First-principles data

DFT (r2SCAN) run on AgGaGeSe4 in I-4, No. 82 finished: powder d = 40.9 pm/V, largest d with pump and harmonic polarised alike = 55.9 pm/V, Miller ratio = 0.168 pm/V
DFT (r2SCAN) run on Au2In2Se3S in C2, No. 5 finished: powder d = 40.8 pm/V, largest d with pump and harmonic polarised alike = 67.3 pm/V, Miller ratio = 0.121 pm/V
DFT (r2SCAN) run on ordered SiTe0.5Se1.5 in Cm, No. 8 finished: powder d = 3.38 pm/V, largest d with pump and harmonic polarised alike = 5.42 pm/V, Miller ratio = 0.043 pm/V
DFT (r2SCAN) run on Ba2SrBi2 in Cmc21 finished: powder d = 26.2 pm/V, largest d with pump and harmonic polarised alike = 44.3 pm/V, Miller ratio = 0.059 pm/V
DFT (r2SCAN) run on KZn2(BO3)Br2 in R32, No. 155 finished: powder d = 0.44 pm/V, largest d with pump and harmonic polarised alike = 0.64 pm/V, Miller ratio = 0.117 pm/V
DFT (r2SCAN) run on wurtz-stannite Cu2MgSiS4 finished: powder d = 2.70 pm/V, largest d with pump and harmonic polarised alike = 4.44 pm/V, Miller ratio = 0.021 pm/V
DFT (r2SCAN) run on Al4(P2S6)3 in C2, No. 5 finished: powder d = 3.49 pm/V, largest d with pump and harmonic polarised alike = 5.10 pm/V, Miller ratio = 0.034 pm/V
DFT (r2SCAN) run on Ga2Te2S in Imm2, No. 44 finished: powder d = 50.9 pm/V, largest d with pump and harmonic polarised alike = 74.5 pm/V, Miller ratio = 0.152 pm/V
DFT (r2SCAN) run on beta-K2Hg3Ge2S8 finished: powder d = 9.49 pm/V, largest d with pump and harmonic polarised alike = 15.6 pm/V, Miller ratio = 0.138 pm/V
DFT (r2SCAN) run on ordered ZnSe0.25S0.75 in R3m, No. 160 finished: powder d = 10.3 pm/V, largest d with pump and harmonic polarised alike = 14.6 pm/V, Miller ratio = 0.101 pm/V
DFT (r2SCAN) run on MoO3 in Pc, No. 7 finished: powder d = 37.2 pm/V, largest d with pump and harmonic polarised alike = 49.1 pm/V, Miller ratio = 0.415 pm/V
DFT (r2SCAN) run on LiSr3Be3(BO3)3F4 in R3m, No. 160 finished: powder d = 0.80 pm/V, largest d with pump and harmonic polarised alike = 1.13 pm/V, Miller ratio = 0.237 pm/V
DFT (r2SCAN) run on Aurivillius-phase SrBi2Nb2O9 in Cmc2_1, No. 36 finished: powder d = 7.24 pm/V, largest d with pump and harmonic polarised alike = 11.6 pm/V, Miller ratio = 0.083 pm/V
DFT (r2SCAN) run on Ba3Ga3NbSi2O14 in P321, No. 150 finished: powder d = 0.89 pm/V, largest d with pump and harmonic polarised alike = 1.29 pm/V, Miller ratio = 0.066 pm/V
DFT (r2SCAN) run on half-Heusler HfPdSn in F-43m finished: powder d = 107 pm/V, largest d with pump and harmonic polarised alike = 146 pm/V, refractive index = 4.158, Miller ratio = 0.025 pm/V
DFT (r2SCAN) run on Sr5CaAl2O8F2 in Fmm2, No. 42 finished: powder d = 0.07 pm/V, largest d with pump and harmonic polarised alike = 0.12 pm/V, Miller ratio = 0.006 pm/V
DFT (r2SCAN) run on BaCaCdSb2 in Cmc2_1, No. 36 finished: powder d = 16.1 pm/V, largest d with pump and harmonic polarised alike = 26.9 pm/V, Miller ratio = 0.018 pm/V
DFT (r2SCAN) run on Cs3Ta(O2)4 in I-42m, No. 121 finished: powder d = 0.90 pm/V, largest d with pump and harmonic polarised alike = 1.23 pm/V, Miller ratio = 0.167 pm/V
DFT (r2SCAN) run on SrBPO5 in P3121 finished: powder d = 0.07 pm/V, largest d with pump and harmonic polarised alike = 0.11 pm/V, Miller ratio = 0.014 pm/V
DFT (r2SCAN) run on ordered BeTe0.75Se0.25 in P-4m2, No. 115 finished: powder d = 4.97 pm/V, largest d with pump and harmonic polarised alike = 6.79 pm/V, Miller ratio = 0.028 pm/V
DFT (r2SCAN) run on lizardite-1T (Mg3Si2O5(OH)4) finished: powder d = 0.45 pm/V, largest d with pump and harmonic polarised alike = 0.96 pm/V, Miller ratio = 0.146 pm/V
DFT (r2SCAN) run on SrBe3O4 in P-62c, No. 190 finished: powder d = 0.55 pm/V, largest d with pump and harmonic polarised alike = 0.79 pm/V, Miller ratio = 0.071 pm/V
DFT (r2SCAN) run on LiGa(NH2)4 in P21 finished: powder d = 0.79 pm/V, largest d with pump and harmonic polarised alike = 1.38 pm/V, Miller ratio = 0.168 pm/V
DFT (r2SCAN) run on Pb2TiO(SeO3)2ClF in P2_1, No. 4 finished: powder d = 1.62 pm/V, largest d with pump and harmonic polarised alike = 2.82 pm/V, Miller ratio = 0.047 pm/V
DFT (r2SCAN) run on Cu3TaTe3Se in R3m, No. 160 finished: powder d = 21.7 pm/V, largest d with pump and harmonic polarised alike = 31.5 pm/V, Miller ratio = 0.055 pm/V
DFT (r2SCAN) run on SrLaScO4 in Cmc2_1, No. 36 finished: powder d = 0.93 pm/V, largest d with pump and harmonic polarised alike = 1.54 pm/V, Miller ratio = 0.028 pm/V
DFT (r2SCAN) run on half-Heusler ZrNiSn in F-43m finished: powder d = 157 pm/V, largest d with pump and harmonic polarised alike = 215 pm/V, refractive index = 4.397, Miller ratio = 0.026 pm/V
DFT (r2SCAN) run on P2Se2O9 in Cc, No. 9 finished: powder d = 3.62 pm/V, largest d with pump and harmonic polarised alike = 5.69 pm/V, Miller ratio = 0.138 pm/V
DFT (r2SCAN) run on ScSbO3 in R3m, No. 160 finished: powder d = 5.29 pm/V, largest d with pump and harmonic polarised alike = 6.96 pm/V, Miller ratio = 0.139 pm/V
DFT (r2SCAN) run on ZnGa2S4 in P-42m, No. 111 finished: powder d = 11.2 pm/V, largest d with pump and harmonic polarised alike = 15.3 pm/V, Miller ratio = 0.119 pm/V
DFT (r2SCAN) run on ordered Mg0.5Zn0.5O in P3m1, No. 156 finished: powder d = 3.41 pm/V, largest d with pump and harmonic polarised alike = 6.90 pm/V, Miller ratio = 0.237 pm/V
DFT (r2SCAN) run on C2H4AgN5O5 in Cc, No. 9 finished: powder d = 2.41 pm/V, largest d with pump and harmonic polarised alike = 4.64 pm/V, Miller ratio = 0.365 pm/V